* Co2Si in Pnma, (001) slab, film 13.9 angstroms in thickness: PBEsol work function 4.74 eV